First-principles data

formula; space group; system; theory; result
intermetallic Tb4FeGa12; Im-3m; -; r²SCAN, for the best-conducting or the mean polarisation; energy of the lowest plasmon for the best-conducting or the mean polarisation 14.47 eV
Nb2NiAs (niobium nickel arsenide); P21/m; -; r2SCAN; energy of formation -0.54 eV per atom
Ni2FeSbO6; R3; temperature: 300, mass of: O, mass: 128.0; Boltzmann equation in r²SCAN, with O's mass set to 128; "mean width of the phonons, as a share of their frequency, at 300 K by the Boltzmann equation in r2SCAN, with one element's mass changed 1.36 %; share of the lattice thermal conductivity that is tunnelling between modes at 300 K by the Boltzmann equation in r2SCAN, with one element's mass changed 3.53 %; share of the heat-carrying phonons' scattering that is by four-phonon collisions at 300 K by the Boltzmann equation in r2SCAN, with one element's mass changed 3.4 %; free path beyond which half of the heat is carried at 300 K by the Boltzmann equation in r2SCAN, with one element's mass changed 39.5 nm"
Sc3AlO6; Ia-3; -; HSE06; static permittivity 13.3
Ba3In3N5 (barium indium nitride); C2/c; -; r2SCAN; "free path beyond which half of the heat is carried at 300 K by the Boltzmann equation in r2SCAN 7.1 nm; share of the heat-carrying phonons' scattering that is by four-phonon collisions at 300 K by the Boltzmann equation in r2SCAN 13.8 %"
Co2Mn3O8 (cobalt manganese oxide); Pmn21; -; r²SCAN+U; lowest optical vibration at Γ 70 cm⁻¹
ZnFeF4 (zinc iron fluoride); P2/c; -; r²SCAN+U; "largest atomic moment 3.48 μB; magnetisation 0.00 T; lead of parallel spins over the best other order -1 meV per magnetic atom"
Hf2Zr2O (hafnium zirconium oxide); P-3m1; -; r2SCAN; "density 9.87 g/cm³; energy above competing phases 106 meV/atom; cohesive energy 6.50 eV/atom; states at Fermi level 0.72 per eV per atom"
CdGaSbS; R3m; -; HSE06; calculated least direct gap 0.87 eV
K2AgP (potassium silver phosphide); Cmcm; -; phonons at Γ and the response to a field (r²SCAN); "static permittivity, as AMSET was given it 10.6; polar phonon's effective energy 21 meV"
CaTi(BO3)2; R-3; -; HSEsol; calculated band gap 5.04 eV
Sr2Sc2O5; Cmce; -; HSE06; "calculated least direct gap 4.94 eV; density 5.03 g/cm³; energy above competing phases 212 meV/atom"
Al2TeSe2; I41md; -; r²SCAN+rVV10; "density 4.00 g/cm³; energy above competing phases -15 meV/atom; cohesive energy 3.93 eV/atom"
CuZn2GaS4 (copper zinc gallium sulfide); I-42m; -; Boltzmann equation in r²SCAN; "share of the lattice thermal conductivity that is tunnelling between modes at 300 K by the Boltzmann equation in r2SCAN 1.00 %; ratio of the best direction's lattice thermal conductivity to the worst's at 300 K by the Boltzmann equation in r2SCAN 1.07; lattice thermal conductivity in its worst direction at 300 K by the Boltzmann equation in r2SCAN 15.75 W/(m K); mean width of the phonons, as a share of their frequency, at 300 K by the Boltzmann equation in r2SCAN 2.30 %; mean lattice thermal conductivity in r2SCAN at 300 K 16.1 W/(m K)"
CdAl12O19; P63/mmc; gap: HSE06, wavelength: 589, thickness: 500; r²SCAN+rVV10 with independent particles and HSE06's gap, at 589 nm; "refractive index at 589 nm, if that lies below the direct gap 1.77; birefringence at 589 nm, if that lies below the direct gap 0.006"
pyrochlore Lu2Ru2O7; -; -; r2SCAN; bulk modulus 216 GPa